Computed values

Formula, Symmetry, System, Functional, Remark, Result
"acetone adsorbed on hydroxylated anatase TiO2(001), with 4.7 terminal OH per nm²", -, "non-dissociative adsorption, θ = 0.78 nm⁻²", r2SCAN+rVV10, "not checked against measurements; the real surface's reconstruction is left out; at best metastable, as a reacted form is lower in r2SCAN+rVV10", adsorption energy (negative if bound) -0.79 eV
Si(100)-(2×1):Cl with one Cl per dimer atom, -, "etch step (*Si)2(*SiCl)Si• + HCl(g) → (*Si)2(*SiCl)SiCl + H(g) (the dangling bond taking Cl from HCl), 1.18 nm² supercell", r2SCAN+rVV10, -, length of the new Si-Cl bond in the product 2.06 Å
atomic phosphorus adsorbed as a layer on Si-terminated Mo3Si(110), -, 1.35 nm² surface supercell, rev-vdW-DF2, not checked against measurements; at best metastable in rev-vdW-DF2, "mean formation energy per adsorbate (17.7 per nm², against PH3(g) and H2(g)) -0.37 eV; mean formation energy per adsorbate (18.5 per nm², against PH3(g) and H2(g)) -0.31 eV"
a free-standing (-111) film of 5 cation layers cut from monoclinic (P21/c) Hf0.5Zr0.5O2, -, "Hf and Zr in alternate planes, with 4 × (O replaced by 2 F) on each face per 44 Å² cell", PBEsol on r2SCAN+rVV10 geometries, not checked against measurements, "surface energy (mean of both faces, relative to the crystal and free HF and H2O at 0 K) -0.93 J/m²; energy relative to the bulk monoclinic (P21/c) phase and free HF and H2O at 0 K -254.2 meV per cation; energy change from the bare film (per O replaced by 2 F, taking up HF and giving off H2O, negative if favorable) -1.409 eV; magnitude of the difference between its faces' vacuum levels 0.05 eV"
"hydroxylated monoclinic HfO2(-111) surface (2.3 terminal OH/nm², 2.3 bridging OH/nm²)", -, "O atom (bonded to C and Si; accepting an H bond from O) of intact adsorbed Si(nPr)(OMe)3, adsorbed at an areal density of 0.76/nm²", r2SCAN+rVV10, -, bond length O-C 1.42 Å; bond length O-Si 1.68 Å; hydrogen-bond length from H to its acceptor (accepted from O) 1.64 Å; height above the adsorbate-free surface's top heavy atom 1.8 Å
(0001) surface of β-Si3N4 covered by 6.0 NH2 and 6.0 NH per nm², -, "reaction N-MoF5* + NH3 + NH3 → N-MoF4(NH2)* + NH3·HF (co-reactant's ligand exchange; following N-H* + MoF6 → N-MoF5* + HF; the grafted Mo is bonded to one N of the surface; one surface proton has also moved), surface cell area 1.50 nm²", HSE06-D3(BJ)//r2SCAN+rVV10, r2SCAN+rVV10 missed its lab check on barriers; the relay never takes the proton, activation barrier (from the adsorbed state) 0.74 eV; transition-state energy (relative to the separated reactants) -0.19 eV; reverse barrier (from an intermediate) 0.47 eV
the fourth transition state in the aqueous cleavage of the Si-N bond of Si(NH2)F2-N(SiH3)2 (a cluster model of silicon nitride) by F⁻, -, "3 further explicit waters, etchant at 1 mol/L, associative path; at this point: Si-N breaks and H transfer", B3LYP-D4/C-PCM, -, Si-N distance (bond to the leaving group) 2.097 Å; magnitude of the imaginary frequency 1025 cm-1
m-WO3(001) (clean), -, "reaction MoO2Cl2 → MoO2Cl* + Cl* (dissociative adsorption), surface cell area 1.08 nm²", ωB97M-V//r2SCAN+rVV10, r2SCAN+rVV10 missed its lab check on barriers, activation barrier (from the adsorbed state) 0.50 eV; transition-state energy (relative to the separated reactants) -0.62 eV; reverse barrier 0.12 eV; overall barrier (largest rise from any state to a later one) 0.50 eV
a-SiO2 with F coverage of 4.1 nm⁻², -, "C atom (bonded to H and 2 N) of intact adsorbed imidazole, adsorbed at an areal density of 0.69/nm²", r2SCAN on r2SCAN+rVV10 geometries, "one small patch, and a learned potential made the glass; the surface is metastable, as it has a lower form", "Bader charge of C (ground state) 1.14 e; Bader charge of C (with the core hole, counting its charge) -0.16 e; adsorbate's gain of Bader electrons with the core hole (which overstates the charge transfer) 0.14"
amorphous form of InGaZnO4, -, "Zn atom (bonded to 4 O; 3.66 Å from the defect) at an O vacancy (charge +2; the missing O was bonded to 2 Ga and 1 Zn; nearest metals Ga at 2.1 Å, Zn at 2.2 Å, Ga at 2.6 Å, Zn at 3.0 Å and In at 3.2 Å)", r2SCAN, "not checked against measurements; a learned potential made the glass; without the cell's charged background, about 0.2 eV higher per unit of positive charge; with the core hole its sign may differ", initial-state Zn 1s binding-energy shift (relative to its element's mean in the defect-free film) 0.54 eV; initial-state Zn 1s binding-energy shift (relative to the same atom without the defect) -0.01 eV
O adatom on clean Ni(100), -, areal density of adsorbates: 1.04 nm⁻², rev-vdW-DF2, -, shortest bond from adsorbate O to surface Ni 1.93 Å
"MoSi2(10-11) surface reaction CH3NH2* → CH2NH2* + H* (hexagonal crystal structure, Si-terminated slab)", -, -, harmonic transition-state theory on RPBE//rev-vdW-DF2, -, log10 of the forward rate constant in s⁻¹ (200 °C) -4.2; log10 of the forward rate constant in s⁻¹ (300 °C) -1.4; log10 of the forward rate constant in s⁻¹ (400 °C) 0.7; log10 of the reaction probability per collision from the gas (300 °C) -13.6
polar orthorhombic HfO2 (space group Pca2_1) with 12.5% of the cations replaced by La and 12.5% by Nb, -, "stress-free, one Hf24La4Nb4O64 SQS, monodomain, 1 = long axis, 3 = polarization direction with fluorite as the nonpolar reference", r2SCAN+rVV10, not checked against measurements, "piezoelectric constant d33 -8.4 pm/V; piezoelectric constant d31 -11.6 pm/V; piezoelectric constant d32 1.0 pm/V; piezoelectric constant d15 -5.2 pm/V; piezoelectric constant d24 11.0 pm/V; piezoelectric constant d33,f of a clamped film (along c) -10.23 pm/V"
gas-phase reaction Mo(iPrCp)2H2 + NH3 → Mo(iPrCp)2H(NH2) + H2, -, -, transition-state theory on ωB97M(2)//PBE0-D3(BJ), not checked against measurements; the barrier from the reactants' complex may be much higher, log10 of the rate per molecule in s⁻¹ under 100 Pa of the co-reactant (200 °C) -27.4; log10 of the rate per molecule in s⁻¹ under 100 Pa of the co-reactant (300 °C) -22.1; log10 of the rate per molecule in s⁻¹ under 100 Pa of the co-reactant (400 °C) -18.4
aqueous-phase Si–H scission of SiF3-H by the OH⁻ ion, -, "explicit solvation by 3 further H2O, 1 mol dm⁻³ etchant, by an associative mechanism", ωB97M-V/C-PCM//B3LYP-D4, this method missed its lab check, "Gibbs energy barrier at 25 °C (largest rise from the reactants or any minimum reached first) 109.4 kJ/mol; log10 of the Eyring rate per bond in s⁻¹ (25 °C, 1 mol/L of etchant) -6.4"
bare monoclinic ZrO2(-111) substrate, -, "ordered monolayer of the thiol C6H6S (R-SH → RS* + H*, R = phenyl, H* on a surface anion)", BEEF-vdW on rev-vdW-DF2 geometries, "not checked against measurements; a small difference, which magnifies errors; at one density or more, protons moved, so the layer isn't quite the equation's product", "reaction energy per added molecule (on going from 2.25 to 4.51 per nm², negative if favourable) -0.2 eV"
the gas-phase dissociative ionization e⁻ + V(NH2)4 → V(NH2)3⁺ + NH2 + 2 e⁻, -, -, CCSD(T)//ωB97X-D3(BJ), not checked against measurements; some of this molecule's thresholds have a large triples correction, thermochemical threshold energy at 0 K 10.24 eV
bare Ir(111) surface, -, "adsorbed atomic F, adsorbed at an areal density of 0.98/nm²", r2SCAN on r2SCAN+rVV10 geometries, -, work function with the adsorbate 5.92 eV
thermal atomic layer deposition of Ru on Ru(0001) using RuCp2 and CH3CH2OH, -, "doses: 10 Pa for 2 s then 100 Pa for 10 s, with 5 s purges", a mean-field microkinetic model on rev-vdW-DF2 (worse than guessing on published processes), "this model missed its lab check; the model has no sink for the precursor's carbon, so any that stays limits growth; no growth of Ru, with solid C favoured; that may be false, as this functional puts deposition too far uphill", net Ru growth per cycle (100 °C) 0.00 atoms/nm²; net Ru growth per cycle (200 °C) 0.00 atoms/nm²; net Ru growth per cycle (300 °C) 0.00 atoms/nm²; net Ru growth per cycle (400 °C) 0.00 atoms/nm²
β-gallia, -, "Cl_O defect, charge +1, on the O site with 3 Ga at 1.84 to 1.94 Å, atom: O with 4 Ga at 1.89 to 2.06 Å, 2.9 Å from the defect", r2SCAN, -, Bader charge of O (ground state) -1.30 e; change in the Bader charge of O (from the perfect crystal) 0.01 e
"Pca21-phase HfO2 with Mo on 12.5% and vacancies on 6.25% of the cation sites, the vacancies compensating the dopant charge", -, "fully relaxed, single Hf26Mo4O64 SQS", HSE06 on r2SCAN+rVV10 geometries, not checked against measurements, theoretical band gap (counting any defect levels) 3.48 eV
wurtzite Al0.67Sc0.33N with Hf on 2.08% of the cation sites and C on 2.08% of the anion sites, -, "zero stress, single Al31Sc16HfCN47 SQS, monodomain state", LDA, not checked against measurements, "piezoelectric constant e33 3.15 C/m²; piezoelectric constant e31 -0.84 C/m²; piezoelectric constant e15 -0.22 C/m²; piezoelectric constant e31,f of a clamped film -3.38 C/m²"
amorphous phase of In-Ga-Zn-O with 1:1:4 cation stoichiometry, -, "O atom (neighbours Ga at 1.87 Å (which has 3 O), Zn at 1.98 Å (4 O), In at 2.28 Å (5 O), In at 2.57 Å (6 O); 2.77 Å from the defect) at an O vacancy holding two H (charge 0; as two H on metals; the missing O was bonded to 2 Ga and 1 Zn; nearest metals Zn at 1.9 Å, Ga at 1.9 Å, Ga at 2.1 Å, Ga at 3.0 Å and Ga at 3.1 Å)", HSE06 ΔSCF on r2SCAN geometries, not checked against measurements; a learned potential made the glass; includes a lasting rearrangement of the glass, core-level O 1s binding-energy shift (relative to its element's mean in the defect-free film) -0.14 eV
TS1 structure on the aqueous-phase pathway for Ge–Sn scission of Ge(OH)3-SnH3 (a molecular model of GeSn) by the HF2⁻ anion, -, "3 further explicit waters, etchant at 1 mol/L, associative path; at this point: Ge-F forms", ωB97M-V/SMD//B3LYP-D4, -, Ge-Sn Wiberg bond order (bond to the leaving group) 0.87; intrinsic atomic orbital charge on the central Ge 1.26 e; intrinsic atomic orbital charge on the leaving Sn 0.56 e; Ge-F Wiberg bond order (forming bond) 0.14
a-Al2O3 (7.2 OH/nm²), -, "reaction O-H* + MoCp2H2 → O-MoH2(C5H5)* + CpH (MoCp2H2 = bis(cyclopentadienyl)dihydridomolybdenum) at a full inhibitor layer of acetylacetone (enol) (bound by Hacac + OH* → C5H7O2* + H2O; 3.6 per nm²), less one molecule per cell,, A = 1.11 nm², P = 10 Pa", transition-state theory on HSE06-D3(BJ)//r2SCAN+rVV10, not checked against measurements; an unconfirmed saddle; one patch of a glass that a learned potential made; the separated products may be too high; the slab has a lower form; with estimated vibrations, "log10 of the net rate per site in s⁻¹, ignoring competing reactions (150 °C) -27.4; log10 of the net rate per site in s⁻¹, ignoring competing reactions (250 °C) -22.3; log10 of the net rate per site in s⁻¹, ignoring competing reactions (350 °C) -18.7"
S segregant at the N-terminated Rh(111)/WC-type TaN(0001) coincidence interface, -, "solute coverage 1 atom per 1.00 nm², 16:13 coincidence cell, 13.9° rotation, TaN strained 1.5% and 1.5%", RPBE, "the same calculation in r2SCAN missed its lab check; an idealized interface, with no sites tried inside the TaN; the fracture surfaces are metastable", Rice-Wang change in the work of separation per solute atom (negative if embrittling) (solute on the TaN fracture surface) -1.19 eV
gas-phase reaction PH2(OiPr) → PH3 + Me2CO, -, -, ωB97M-V//PBE0-D3(BJ), not checked against measurements, reaction enthalpy at 298 K 43.7 kJ/mol; Gibbs energy of reaction at 298 K and 1 bar -4 kJ/mol; Gibbs energy of reaction at 500 K and 1 bar -36 kJ/mol; Gibbs energy of reaction at 700 K and 1 bar -67 kJ/mol
reaction of NH3 with Ti(OH)3–OTi(OH)3 (model compound for TiO2) that cleaves the Ti–O linkage in aqueous solution, -, "plus 3 explicit H2O, etchant conc. 1 M, route beginning with attachment of the incoming group to the metal", ωB97M-V/C-PCM//B3LYP-D4, "this method missed its lab check; includes the metal's uptake of water; the metal may hold too few waters; forms with a further bridge, which can be much lower, were left out", "Gibbs energy of the reactant complex relative to the separated reactants (25 °C) -11.5 kJ/mol; Gibbs energy of the first transition state relative to the separated reactants (Ti-N forms, 25 °C) 29.6 kJ/mol; Gibbs energy of the first intermediate relative to the separated reactants (with the bond whole and a new group other than water on the metal, 25 °C) 4.0 kJ/mol; Gibbs energy of the second transition state relative to the separated reactants (H transfer, 25 °C) 43.3 kJ/mol; Gibbs energy of the second intermediate relative to the separated reactants (with the bond whole and a new group other than water on the metal, 25 °C) 18.0 kJ/mol; Gibbs energy of the third transition state relative to the separated reactants (Ti-O breaks, 25 °C) 45.5 kJ/mol"
Mo(C6H6)2 adsorbate on Mo(111), -, -, rev-vdW-DF2, this method missed its lab check, "adsorption energy (negative if bound) -1.44 eV; formation energy (against Mo(s), CH4(g) and H2(g)) 12.78 eV"
the gas-phase dissociative ionization e⁻ + ScHCl2 → ScCl2 + H⁺ + 2 e⁻, -, -, r2SCAN-D4//ωB97X-D3(BJ), not checked against measurements, thermochemical threshold energy at 0 K 16.58 eV
"aqueous conversion of [Ga(CH3N5)2(OH)2(H2O)2]⁺ (octahedral, singlet, ligand bound by 2 ring N, protonated at ring N ×2) to [Ga(CH3N5)2(OH)2]⁺ (tetrahedral, singlet, ligand bound by 2 ring N, protonated at ring N ×2)", -, "balanced by liquid water; ligand, in any protonation state: 5-aminotetrazolate", LC-ωPBE-D3(BJ)/SMD//B3LYP-D4 with no outer waters, not checked against measurements, standard Gibbs energy change at 25 °C -18.8 kJ/mol
zinc-blende GaP, F-43m, "B on Ga's site, neutral, 1e20 defects/cm³", PBEsol (partly with r2SCAN force constants) + T-matrix and Boltzmann transport, the same calculation in r2SCAN missed its lab check, lattice thermal conductivity at 200 K 77.8 W/(m K); lattice thermal conductivity at 400 K 41.6 W/(m K); lattice thermal conductivity at 600 K 28.0 W/(m K)